Calculated properties

the Σ17 (530)[001] symmetric tilt boundary in bcc molybdenum containing ruthenium impurities (substituted for Mo, areal solute concentration 3.46 atoms/nm²) was studied in r²SCAN + Landauer transport (remark: this method missed its lab check on pure metals' clean boundaries; the solute changed the boundary's structure; may not be converged), where its solute-induced increase in specific grain boundary resistance equals -0.066 fΩ m², its specific resistance equals 0.795 fΩ m², its mean electron reflection probability equals 48.8 % and its Landauer conductance per unit area equals 0.6140 ×10¹⁵ S/m².
The reaction [C8H17S]* + MoCl5 → Cl* + [C8H17S]MoCl4 at a full inhibitor layer of 1-octanethiol (bound by OctSH + OH* → C8H17S* + H2O; 4.5 per nm²), less one molecule per cell, on a-Al2O3 (7.2 OH/nm²) (1.11 nm² supercell, gas pressure 10 Pa) was studied in transition-state theory on HSE06-D3(BJ)//r²SCAN+rVV10 (remark: not checked against measurements; in the adsorbed product the ligand only bridges to the surface; one patch of a glass that a learned potential made; the slab has a lower form; with estimated vibrations), where its kB T² d ln k_des/dT for the gaseous product at 400 °C equals 1.41 eV and its log10(k_des/s⁻¹) of the gaseous product at 400 °C equals 11.2.
Within LC-ωPBE-D3(BJ)/SMD//B3LYP-D4, the Si–N bond-breaking reaction of Si(OH)3-N(SiH3)2 (a cluster representing silicon nitride) with HF and HCl in water (1 M pre-complexed etchant, +3 explicit H2O, associative route) (remark: this method missed its lab check) is found to have a G_rel of the reactant complex (RC) at 25 °C, with the infinitely separated reactants set to zero of 18.2 kJ/mol, a ΔG‡(TS1) vs. separated reactants (Si–F formation + H transfer, 25 °C) of 56.1 kJ/mol, a G_rel of the intermediate (adduct, 25 °C, separated reactants as reference) of 2.8 kJ/mol, a Gibbs free energy of TS2 (Si–N bond cleavage) relative to the separated reactants at 25 °C of 7.4 kJ/mol and a relative Gibbs energy of the post-reaction complex (25 °C, separated reactants as zero) of -37.3 kJ/mol.
Within r²SCAN on HSE06 geometries, an aluminum atom occupying a zinc lattice site next to a nitrogen atom occupying an oxygen lattice site (AlZn–NO) in ZnGaInO4 [P2/m, no. 10] (Ga and Zn ordered in rows, charge +1, spin 1/2, on the O site with 2 Ga and 2 Zn at a mean 2.03 Å, about Cs symmetry, nucleus: Ga with 4 O at 1.87 to 2.17 Å and 1 N at 1.96 Å, 1.96 Å from the atom with the most spin, mean of 2 alike) (remark: the isotropic part lacks core polarization; in a test radical the isotropic part was over 25% off the all-electron value) is found to have a Fermi contact term for ⁶⁹Ga of -112 MHz and a ⁶⁹Ga anisotropic hyperfine parameter b (A∥ = a + 2b) of -1.93 MHz.
The reaction AsH3(g) → AsH2* + H* (dissociative adsorption; AsH2 goes to the Si atom and H to the Sn atom) at the two atoms of one dimer (bare Si and bare Sn) on clean Si(001)-2×1 (2.36 nm² cell) was studied in r²SCAN+rVV10, where its R(As-Si) in the transition-state geometry, new bond equals 2.39 Å, its R(H-Sn) in the transition-state geometry, new bond equals 2.13 Å, its TS bond length of the As–H bond that is cleaved equals 1.74 Å and its lower bound on ν_imag at the transition state equals 822 cm^-1.
Within DFT-HSE06, a magnesium atom occupying a silicon lattice site (MgSi) in 3C-SiC [F-43m, no. 216] (most favourable atomic arrangement for each defect charge) (remark: not checked against measurements) is found to have a Fermi level above EV at which the stable charge state changes between 0 and -1, for a hydrostatic volume change of -1.5% of 0.829 eV, a Fermi level above EV at which the stable charge state changes between 0 and -1, for a hydrostatic volume change of +1.5% of 0.818 eV, a (0/-1) transition level above the valence band maximum under -2% biaxial (001) in-plane strain, for the lowest-energy orientation of 0.794 eV, a (0/-1) transition level above the valence band maximum under +2% biaxial (001) in-plane strain, for the lowest-energy orientation of 0.712 eV, a thermodynamic transition level (0/-1) relative to the valence band maximum, uniaxial stress along [110] giving -1% strain, energetically preferred orientation of 0.749 eV and a thermodynamic transition level (0/-1) relative to the valence band maximum, uniaxial stress along [110] giving +1% strain, energetically preferred orientation of 0.805 eV.
Within r²SCAN+rVV10, a slab model of the orthorhombic Pca21 HfO2 (111) surface (free-standing, 5 cation layers) (bare slab, polar direction along c) (remark: not checked against measurements) is found to have a polar displacement at the film centre normalised to bulk, projected on the bulk polarisation direction of 76 %, a modulus of the in-plane polar displacement uIP (cations relative to anions, slab centre) of 0.220 Å and a cation off-centering with respect to the anion sublattice in the middle of the film, toward the positive face of 0.068 Å.
Ru(0001) under a methylated silica monolayer that faces it with 4 methyl groups per Si8O12 cell (a proxy for a low-k dielectric) was studied in rev-vdW-DF2 (remark: not checked against measurements; an idealized interface), where its interfacial adhesion energy equals 0.152 J/m^2.
the dissociation of SiIN(C(CH3)(NCH3))(CH3)* into Me-amd* and SiI* on Ru/Si-terminated RuSi(110) (CsCl structure) (Me-amd: N,N'-dimethylacetamidinate) was studied in harmonic transition-state theory on rev-vdW-DF2 (remark: this method missed its lab check on barriers; the saddle has no imaginary mode on a rigid slab), where its log10 of the forward rate constant in s⁻¹ at 200 °C equals 7.7, its log10 of the forward rate constant in s⁻¹ at 300 °C equals 8.5, its log10 of the forward rate constant in s⁻¹ at 400 °C equals 9.1 and its log10 of the reverse rate constant in s⁻¹ at 300 °C, per site at unit coverages equals 10.7.
The band of the scissor of NH2 bonded to Si (5 modes per cell) at the reacting site before the step N-H* + Hf(NMe2)4 → N-Hf(NMe2)3* + HNMe2 on β-Si3N4(0001) with 6.0 NH2/nm² and 6.0 NH/nm² (slab model with a cell area of 1.5 nm²) was studied in DFT-PBEsol (remark: not checked against measurements; rough, from few k-points), where its absolute IR intensity A per cell (E ∥ surface, both directions summed) equals 49 km/mol.
Within RPBE on r²SCAN geometries, Li interstitial in a-W2N (relaxation started from the biggest holes in the network, averaged over sites) (remark: the same calculation in r2SCAN missed its lab check; a learned potential made the glass; the glass settled further at some sites; some hops don't start from their lowest state; a lower path may be missing; single hops understate the barrier to diffusion) is found to have a minimum single-hop barrier of 1.25 eV and an E_sol(TS) of the lowest-barrier hop, ref. bulk Li of 0.44 eV.
Within optB88-vdW//r²SCAN+rVV10, the reaction HfCp(NMe2)3 → Hf(C5H5)(NMe2)2* + NMe2* (opening one of the surface's Si-O bonds; HfCp(NMe2)3 = (cyclopentadienyl)tris(dimethylamido)hafnium) on dried amorphous SiO2 surface exposing strained Si sites (free OH density 1.4 nm⁻²) (1.45 nm² periodic slab model) (remark: not checked against measurements; one patch of a glass that a learned potential made; the slab has a lower form) is found to have a reaction energy to the adsorbed products, relative to the separated reactants of -3.85 eV.